Calculated properties

With HISS, we obtain for a nearest-neighbor C$_{\mathrm{Al}}$–V$_{\mathrm{O}}$ pair in alpha-aluminium oxide (space group No. 167) (net spin 0 μB at charge +3 and 1 μB at charge +2, in a metastable form at charge +3) (remark: one charge is never the lowest (negative U)) a mass-weighted displacement ΔQ between the charge states (+3/+2) of 1.82 amu^½ Å and a largest displacement of an atom between the charge states (+3/+2) of 0.27 Å.